DFT results

Ti4PtGa in I422, +2.4% biaxial strain in the (110) plane
functional: GGA-PBEsol
density of electronic states g(E) within roughly 0.2 eV on either side of the Fermi level: 1.256 states/eV per atom
E(ε) − E(0): 5.496 meV/atom
⟨σ_∥⟩ (tension positive): 2.278 GPa

In2Al3N3P2 in R3m, rhombohedral
functional: vdW-DF-cx
density of electronic states g(E) within roughly 0.2 eV on either side of the Fermi level: 0.079 states/eV per atom

Y2FeAu in P4/mmm, tetragonal, biaxial ε_∥ = -0.75%, (001) plane
functional: LDA+SOC
remark: doubtful
density of electronic states g(E) within roughly 0.2 eV on either side of the Fermi level: 0.677 states/eV per atom
maximum local spin moment: 0.020 Bohr magnetons

Ti2Cu7 in Fmmm, on the lattice of Ti2Co7
functional: GGA-PBEsol
density of electronic states g(E) within roughly 0.2 eV on either side of the Fermi level: 0.621 states/eV per atom
Hill-averaged shear modulus G_H: 53.26 GPa
E_VRH: 148.7 GPa
Poisson's ratio from the Hill-averaged bulk and shear moduli: 0.396
v_L (polycrystal): 5.963 km s⁻¹
transverse wave speed c_T in a polycrystalline solid: 2.471 km s⁻¹